First-principles data

Within hybrid DFT (HSE06), rhombohedral MnNiF$_6$ (R$\bar{3}$) is found to have a largest atomic moment of 2.56 μB, a magnetisation of 0.60 T and a lead of parallel spins over the best other order of 11 meV per magnetic atom. In experiments on it, the saturation moment per atom is 0.569 μB (LiSbF6 type, 4.2 K, magnetization vs 1/H). Ba3La2Cu4O10 (I4mm) was studied in DFT (r2SCAN), where its volume equals 14.8 Å³ per atom. Within DFT (r2SCAN), Ba2Fe2O3S2 (R-3c) is found to have a formation energy of -2.05 eV per atom. rhombohedral cesium triiodide (R$\bar{3}$m) was studied in r2SCAN+rVV10, where its density equals 4.68 g/cm³, its energy above competing phases equals 22 meV/atom and its cohesive energy equals 2.22 eV/atom. In the lab, CsI3 (Pnma) shows a density of 4.47 g/cm³. Within DFT (r2SCAN), rhombohedral lithium hexafluoroantimonate (R$\bar{3}$) is found to have a shear modulus of 20.2 GPa and a Young's modulus of 44 GPa. tetragonal URb$_2$Se$_4$ (I4/mmm) was studied in r2SCAN+rVV10, where its volume equals 35.1 Å³ per atom. Within DFT (r2SCAN), cubic zinc cobaltite (Fd$\bar{3}$m) is found to have a density of 6.27 g/cm³, an energy above competing phases of -73 meV/atom and a cohesive energy of 4.68 eV/atom. Within DFT (r2SCAN), orthorhombic zirconium cobalt hydride (Cmcm) is found to have a volume of 8.0 Å³ per atom. Within PBEsol+DMFT at 600 K, paramagnetic, Cs2NiAuO4 (P-1) (double counting: following, kelvin: 600) is found to have a paramagnet's gap by DMFT of 1.5 eV, a paramagnet's largest lasting local moment along one axis by DMFT of 1.1 μB and a largest instantaneous local moment along one axis by DMFT of 1.34 μB. trigonal CuMnSeAt (P3m1) was studied in r2SCAN+rVV10, where its density equals 6.43 g/cm³ and its energy above competing phases equals 65 meV/atom. Within DFT (r2SCAN), BaCaTa2O6 (P4/mmm) is found to have a shear modulus of 81 GPa and a Young's modulus of 213 GPa. rhombohedral Hg$_3$Lu$_2$Sr$_2$O$_8$ (R$\bar{3}$m) was studied in DFT (r2SCAN), where its formation energy equals -2.31 eV per atom. cubic calcium telluride (Pm$\bar{3}$m) was studied in r2SCAN+rVV10, where its density equals 4.70 g/cm³, its energy above competing phases equals 348 meV/atom and its cohesive energy equals 3.94 eV/atom. Measurements on CaTe (B1, Fm-3m) find a density of 4.33 g/cm³. Measurements on CaTe (Fm-3m) find a cohesive energy of 662 kJ/mol (heats of formation). tetragonal Pt$_2$WV (I$\bar{4}$m2) (no spin) was studied in DFT (r2SCAN), where its shear modulus equals 114 GPa and its Young's modulus equals 300 GPa. Within DFT (PBE), monoclinic CdSe$_2$O$_5$ (C2/c) is found to have a density of 4.41 g/cm³, an energy above competing phases of -11 meV/atom and a cohesive energy of 3.59 eV/atom. Within hybrid DFT (HSE06), monoclinic Se$_2$S (C2) is found to have a calculated least direct gap of 2.25 eV. orthorhombic Tl$_3$SbTeSe$_2$ (P2$_1$2$_1$2$_1$) was studied in r2SCAN+rVV10, where its formation energy equals -0.37 eV per atom. Within hybrid DFT (HSE06), monoclinic HgTlO$_2$Cl (C2/m) is found to have a calculated least direct gap of 0.96 eV and a density of 8.05 g/cm³. Within DFT (r2SCAN), triclinic Ni$_2$K$_7$O$_8$ (P1) is found to have a volume of 19.4 Å³ per atom. Within DFT (r2SCAN), CrB-type nickel monoboride is found to have a calculated band gap of 0.00 eV. Experiment gives it a band gap of 0 eV (metallic, no gap). Within r2SCAN+U, triclinic V$_2$O$_3$F$_3$ (P1) is found to have a density of 3.45 g/cm³ and an energy above competing phases of 17 meV/atom. Within r2SCAN+rVV10, TlBiPd2O6 (Cccm) is found to have a net magnetic moment of 0.00 μB per atom. monoclinic SnZrCa$_2$O$_6$ (P2$_1$/c) was studied in DFT (PBE), where its volume equals 13.0 Å³ per atom. Within r2SCAN+U, tetragonal Mn$_4$Ca$_5$O$_9$ (I4/mmm) is found to have a calculated least direct gap of 3.09 eV. rhombohedral CaPbC$_2$N$_4$ (R$\bar{3}$m) was studied in a fit to the RPA's screening (on r2SCAN's bands), where its inverse range of the screening equals 1.27 Å⁻¹. 2H-copper scandium oxide was studied in DFT (PBE), where its density equals 4.48 g/cm³, its energy above competing phases equals -3 meV/atom and its cohesive energy equals 5.84 eV/atom. Within r2SCAN+rVV10, triclinic GaMnSb$_2$O$_6$ (P1) (remark: the magnetic order is undecided) is found to have a largest atomic moment of 3.25 μB, a magnetisation of 0.32 T and a lead of parallel spins over the best other order of 0.0 meV per magnetic atom. K4Au5Sn (Cm) (no spin) was studied in DFT (r2SCAN), where its volume equals 28.6 Å³ per atom. Within DFT (r2SCAN), cubic AlBe$_4$Fe (F$\bar{4}$3m) is found to have a formation energy of -0.19 eV per atom. trigonal NbTiTe$_4$ (P3m1) was studied in r2SCAN+rVV10, where its volume equals 28.0 Å³ per atom. orthorhombic GaBa$_3$Sb$_3$ (Pnma) was studied in r2SCAN+rVV10, where its density equals 5.25 g/cm³, its energy above competing phases equals -30 meV/atom and its cohesive energy equals 3.71 eV/atom. Measurements on it find a density of 5.28 g/cm³ (orthorhombic, calculated from X-ray cell). Within the learned potential PET-MAD, at its own relaxed structure and not DFT's, monoclinic Zr$_2$Ba$_3$O$_9$ (C2) is found to have a volume in a learned potential, at its own relaxed structure of 15.08 Å³ per atom, a formation energy in a learned potential, at its own relaxed structures of -2.941 eV per atom and an energy above rivals in a learned potential, at its own relaxed structures of 93 meV per atom.